DFT results

We ran HSEsol on a (010)-oriented surface of VZnO3 [Cmcm, orthorhombic] (10.2-Å-thick slab) and found that its valence band maximum below the vacuum level is 7.04 eV.
When a (100)-oriented surface of CuRuSr2O6 [I4/m, tetragonal] (5.2-Å-thick slab) is calculated with HSE06, the valence band maximum below the vacuum level is 5.70 eV.
When a free-standing 2D crystal of LiCN4H2O [P-1, triclinic] (1L) is calculated with HSE12, the valence band maximum below the vacuum level is 6.61 eV.
When a (110)-oriented surface of CrNaCs2F6 [Fm-3m, cubic] (9.2-Å-thick slab) is calculated with r2SCAN+rVV10, the valence band maximum below the vacuum level is 5.22 eV.
We ran r2SCAN on a (10-10)-oriented surface of MnBaP2Se8 [P-3, trigonal] (15.8-Å-thick slab) and found that its valence band maximum below the vacuum level is 5.92 eV.
We ran HSE06 on the (11-20) surface of GaAl4N2As3 [R3m] (3.7 Å film) (remark: doubtful: the cells may differ in a second way, such as a distortion that only some of them made, so their differences needn't come from the stated change) and found that its valence band maximum below the vacuum level is 5.89 eV.
When a (001)-oriented surface of LiPoO2Br [P21/m, monoclinic] (14.3-Å-thick slab) is calculated with r2SCAN+D3(BJ)-ATM, the valence band maximum below the vacuum level is 6.00 eV.
When neutral antisite selenium on the sulfur sublattice in a sheet of ZnPSeS2 (supercell size: 30 atoms) is calculated with PBEsol, the valence band maximum below the vacuum level is 5.64 eV.
We ran HSE06 on the (100) surface of BaLaS2F [P4/nmm] (8.3 Å film) and found that its valence band maximum below the vacuum level is 5.70 eV.
When a (010)-oriented surface of ZnCsAs [C2/m, monoclinic] (8.3-Å-thick slab) is calculated with TM, the valence band maximum below the vacuum level is 2.47 eV.
We ran PBEsol on a (100)-oriented surface of NaFrH2 [P4/nmm, tetragonal] (13.5-Å-thick slab) and found that its valence band maximum below the vacuum level is 3.65 eV.
We ran AM05 on the (11-20) surface of Cd3Hg2Se5 [R3m] (4.3 Å film) and found that its valence band maximum below the vacuum level is 5.43 eV.